CaPdAl [P-62m] by r²SCAN -> imaginary part of the interband dielectric function at 0.5 eV 103, imaginary part of the interband dielectric function at 0.75 eV 54, imaginary part of the interband dielectric function at 1 eV 27, imaginary part of the interband dielectric function at 1.25 eV 24, imaginary part of the interband dielectric function at 1.5 eV 16, imaginary part of the interband dielectric function at 2 eV 9.7
Ni3Pd2Se8 [C2/m] by r²SCAN -> imaginary part of the interband dielectric function at 0.5 eV 78, imaginary part of the interband dielectric function at 0.75 eV 55, imaginary part of the interband dielectric function at 1 eV 41, imaginary part of the interband dielectric function at 1.25 eV 31, imaginary part of the interband dielectric function at 1.5 eV 24, imaginary part of the interband dielectric function at 2 eV 19
Sr4Pt2Zn3 [C2/m] by r²SCAN -> spectral width of the indefinite-permittivity range 0.00 eV, ⟨ε_2^inter⟩ (800–2500 nm) 32
TiTa2Pt [P4_2/mmc] by r²SCAN -> Ti 3d projected DOS at the Fermi level (states/eV per Ti atom) 0.59, Ta 5d projected DOS at the Fermi level (states/eV per Ta atom) 0.37, Pt 5d projected DOS at the Fermi level (states/eV per Pt atom) 0.19
Sc3Au5 [P4/mmm] by r²SCAN -> ⟨ε_2^inter⟩ (800–2500 nm) 19
Hf2V4Ga3N3 [C2/c] by r²SCAN -> Hf 5d projected DOS at the Fermi level (states/eV per Hf atom) 0.32, V 3d projected DOS at the Fermi level (states/eV per V atom) 0.89, Ga 4s projected DOS at the Fermi level (states/eV per Ga atom) 0.026, Ga 4p projected DOS at the Fermi level (states/eV per Ga atom) 0.11, N 2p projected DOS at the Fermi level (states/eV per N atom) 0.073
Cs2MgBr4 [I4/mmm] by r2SCAN+rVV10 -> 5p-projected electron count per Cs site in the occupied bands 6.0, centroid of the occupied Cs 5p PDOS (E_VBM = 0) -6.47 eV, 4p-projected electron count per Br site in the occupied bands 5.8, centroid of the occupied Br 4p PDOS (E_VBM = 0) -1.05 eV
NbCo4In [F-43m] by r²SCAN -> mean Bader atomic volume of niobium 14.4 Å³, mean Bader atomic volume of cobalt 12.3 Å³, mean Bader atomic volume of indium 16.1 Å³
FePd3Au2 [Cmmm] by r²SCAN -> size of the spin moment per iron atom with spin-orbit interaction included 3.51 Bohr magnetons, size of the spin moment per palladium atom with spin-orbit interaction included 0.22 Bohr magnetons, total spin moment M_spin with spin–orbit coupling (SOC) 4.10 μB per formula unit
C4H8CdCl2N8 [P21/c] by r2SCAN+rVV10 -> electron DOS effective mass 0.93 m0, effective density of states for electrons at T = 300 K 2.3e+19 per cm³, energy separation to the next conduction band 0.13 eV, effective mass (holes) 2.7 m0, m_h* (DOS) 3.0 m0, N_v at 300 K 1.3e+20 per cm³
CaAu3Ga2 [C2/m] by r²SCAN -> computed band gap including spin-orbit coupling 0.00 eV
SrBe2AsP [I4mm] by r2SCAN shifted to the HSE06 gap -> ordinary refractive index at 589 nm 3.07, n (E ∥ c, λ = 589 nm) 3.38
Rb2LiInH6 [Fm-3m] by r²SCAN -> computed minimum direct energy gap 2.03 eV
Ta5Ga2Sb [Fmmm] by r²SCAN -> mean Bader atomic volume of tantalum 16.6 Å³, mean Bader atomic volume of gallium 16.5 Å³, mean Bader atomic volume of antimony 22.4 Å³
Bi2O2(SeO4) [Ccce] by r²SCAN -> second-order elastic constant C11 159 GPa, second-order elastic constant C12 82.0 GPa, second-order elastic constant C13 64.1 GPa, second-order elastic constant C22 186 GPa, second-order elastic constant C23 88.5 GPa, second-order elastic constant C33 176 GPa
K4CeY3S8 [R-3m] by HSE -> computed energy gap 2.84 eV